DFT results

NiAs-type MoN, -4.5% uniaxial strain along [1-100] by PBE -> mean transverse strain 1.147 %
rhombohedral perovskite KNbO3, +2% uniaxial strain along [11-20] by PBEsol -> mean transverse strain -0.466 %
rhombohedral BaTiO3 (R3m), -1.5% uniaxial strain along [0001] by PBEsol -> mean transverse strain 0.193 %
hexagonal BN, -1.6% uniaxial strain along [0001] by rev-vdW-DF2 -> mean transverse strain -0.004 %
Sc2InGaO6 (P-3m1, trigonal), -1.5% uniaxial strain along [0001] by PBE -> mean transverse strain 0.285 %
24R-SiC, +1.2% uniaxial strain along [1-100] by PBE -> mean transverse strain -0.166 %
MoAl3 (I4/mmm, tetragonal), +0.8% uniaxial strain along [110] by PBEsol -> mean transverse strain -0.133 %
In2GaSbAs2 (P3m1, trigonal), -0.8% uniaxial strain along [0001] by PBEsol -> mean transverse strain 0.209 %
Mn2TeO6 (P42/mnm), -2% uniaxial strain along [110] by PBEsol -> mean transverse strain 0.319 %
TiPt2Se6 (P-3m1), +2.4% uniaxial strain along [1-100] by PBE+D3(BJ) -> mean transverse strain -0.802 %
t-ZrO2, -1.2% uniaxial strain along [001] by PBEsol -> mean transverse strain 0.136 %
ScGaO3 (P63/mmc, hexagonal), +1% uniaxial strain along [0001] by PBEsol -> mean transverse strain -0.304 %
CuGe2SnO5 (P3m1, trigonal), +1.5% uniaxial strain along [1-100] by rev-vdW-DF2 -> mean transverse strain -0.630 %
PtGe3Se3Te (P4/mmm, tetragonal), +2% uniaxial strain along [110] by r2SCAN -> mean transverse strain -0.637 %
ScCu2GaO4 (P-3m1, trigonal), -0.8% uniaxial strain along [0001] by PBEsol -> mean transverse strain 0.302 %
Ga3AlAs4 (P3m1), +1.5% uniaxial strain along [0001] by PBEsol -> mean transverse strain -0.267 %
Hg (P6/mmm, hexagonal), +1.6% uniaxial strain along [0001] by r2SCAN -> mean transverse strain -0.342 %
Cd8S7Se (P3m1), +4.5% uniaxial strain along [1-100] by LDA -> mean transverse strain -1.667 %
Zn5S3Se2 (R3m), +1% uniaxial strain along [1-100] by PBE -> mean transverse strain -0.283 %
La2YLuO6 (P3m1, trigonal), +0.5% uniaxial strain along [11-20] by PBE -> mean transverse strain -0.229 %
Ga2AlN3 (P3m1, trigonal), -3% uniaxial strain along [11-20] by PBEsol -> mean transverse strain 0.722 %
Sr2RuFeO6 (P4/mmm, tetragonal), +0.75% uniaxial strain along [110] by PBEsol -> mean transverse strain -0.214 %
HfV4C3 (P63/mmc, hexagonal), -1% uniaxial strain along [0001] by r2SCAN -> mean transverse strain 0.229 %
NbVN2 (P3m1, trigonal), +2% uniaxial strain along [1-100] by PBE -> mean transverse strain -0.738 %
LiAgCl2 (R-3m), -2% uniaxial strain along [0001] by r2SCAN -> mean transverse strain 0.830 %
Ga4PbSi (R3m, rhombohedral), -1% uniaxial strain along [0001] by PBEsol -> mean transverse strain 0.388 %
BaNiS2 (P4/nmm, tetragonal), -1% uniaxial strain along [001] by PBE -> mean transverse strain 0.130 %
LN-type ZnTiO3, +1% uniaxial strain along [1-100] by PBE -> mean transverse strain -0.339 %
NbMoAl10 (R-3), -1% uniaxial strain along [0001] by PBEsol -> mean transverse strain 0.260 %
Zn3GaAlO6 (R3m, rhombohedral), +3% uniaxial strain along [0001] by PBEsol -> mean transverse strain -0.754 %
Hf2Zr4CB5 (P3m1, trigonal), -1% uniaxial strain along [0001] by PBEsol -> mean transverse strain 0.346 %
Al3V3N8 (P-6, hexagonal), -0.8% uniaxial strain along [1-100] by PBEsol -> mean transverse strain 0.298 %